Simulation summary

compound	case	method	Bader charge of the reacting O atom at the transition state [e]	Bader charge of the reacting H atom at the transition state [e]	Bader charge of the reacting Ru atom at the transition state [e]	Bader charge of the reacting C atom at the transition state [e]
(101) surface of α-cristobalite SiO₂ with 4.9 single Si-OH groups per nm²	reaction O-H* + Ru(tmm)(CO)3 → O-Ru(CO)3(tmm·H)* (Ru(tmm)(CO)3 = tricarbonyl(trimethylenemethane)ruthenium) at a full inhibitor layer of (dimethylamino)trimethylsilane (bound by SiMe3(NMe2) + H* → SiC3H9* + C2H7N; 2.5 per nm²), less one molecule per cell,, simulation cell cross-section 1.63 nm²	r2SCAN+rVV10	-1.47	0.59	0.94	-0.15